Simulation summary

We ran harmonic transition-state theory on rev-vdW-DF2 on CH$_2$CH* → CH$_2$C* + H* on θ-CuAl$_2$(101) (Al/Cu-terminated) (remark: this method missed its lab check on barriers; the surface itself rearranges) and found that its log10 k$_{fwd}$ (s⁻¹) at 200 °C is -1.9, its log10 k$_{fwd}$ (s⁻¹) at 300 °C is 0.7, its log10 k$_{fwd}$ (s⁻¹) at 400 °C is 2.6 and its lg(k$_{rev}$/s⁻¹) at 300 °C, site-normalised, unit coverages is 4.4.